Computed values

At the r2SCAN+rVV10 level, orthorhombic indium telluride chloride in Pnnm shows an effective hole mass m_h* along the direction of largest mass of 1.42 mₑ, a VB1–VB2 splitting at the VBM of 0.02 eV, a minimum CB to CB+1 separation ΔE_min around the CBM of 0.36 eV, a minimum splitting between the top two valence bands near the VBM of 0.00 eV, an energy separation between the CBM and the opposite-spin conduction band edge of 0.00 eV and an energy separation between the VBM and the opposite-spin valence band edge of 0.00 eV.
According to PBEsol with the coupling to phonons, tetragonal InAcLa2 in P4/mmm has an electronic heat capacity coefficient γ_el of 35.39 mJ/(mol K²).
According to r2SCAN+rVV10, tetragonal Be2SrP2 in I4/mmm has a volume per atom of 16.7 Å³ per atom.
At the r2SCAN with spin-orbit coupling level, CdSb2Se in P63/mmc shows a signed inversion gap at the r2SCAN level (positive if normal, negative if inverted) of -0.75 eV.
At the r²SCAN level, cubic Y2Yb2Sb3 in I213 shows a largest site-resolved magnetic moment of 0.24 Bohr magnetons, a saturation magnetization of 0.06 T, an absolute DOS spin polarization at E_F of 98 % and an E(lowest non-FM order) − E(FM) of 27 meV per magnetic atom.
At the r²SCAN level, cubic Re2NbTa in Fm-3m shows a net magnetic moment μ of 0.00 μB/atom.
According to HSE, rhombohedral Sn2Rb2O3 in R-3m has a theoretical direct band gap of 1.74 eV.
At the r²SCAN level, triclinic K4Ge2SiTe6 in P1 shows a volume per atom of 35.5 Å³ per atom.
At the r2SCAN+rVV10 level, hexagonal Tl3OBr in P63/mmc shows a DOS effective mass of electrons m_de of 0.85 mₑ, a m*_e along the lightest axis of 0.20 mₑ, an electron effective mass in the heaviest direction of 2.05 mₑ, a splitting between the lowest and next conduction bands at the conduction band minimum of 0.40 eV, a density of states effective mass of holes m_dh of 1.08 mₑ and a smallest principal effective mass of holes of 0.34 mₑ.
At the r2SCAN+rVV10 level, hessite (silver telluride) shows a photon-energy span of the hyperbolic band of 0.00 eV, a chroma C* of 2, a lightness in CIE L*a*b* colour space of 72, an a* (+ red, − green) of 0.00, a b* (yellowness/blueness) of -2 and a total solar absorptance of a smooth, flat surface of 58 %.
According to PBE0, rhombohedral ZrMgLa2O6 in R-3 has a PBE0 band gap of 6.81 eV.
At the GGA-PBE level, tetragonal Ga2NaGe2 in I4/mmm shows a net magnetic moment μ of 0.00 μB/atom.
According to GGA-PBEsol, SrHgSn in P63mc has a room-temperature resistivity of 66.6 μΩ-cm.
According to r2SCAN+rVV10, NaNbTe2 in P63/mmc has a ΔE_f of -0.77 eV atom⁻¹.
According to r²SCAN, hexagonal NbMgN2 in P63/mmc has a volume per atom of 10.4 Å³ per atom.
At the r2SCAN+D4 level, orthorhombic HgCuSI in Pmc21 shows a DOS effective mass of electrons m_de of 0.23 mₑ, a minimum CB to CB+1 separation ΔE_min around the CBM of 0.53 eV, a m*_e along the lightest axis of 0.19 mₑ, an electron effective mass in the heaviest direction of 0.31 mₑ, a splitting between the lowest and next conduction bands at the conduction band minimum of 0.66 eV and a density of states effective mass of holes m_dh of 2.92 mₑ.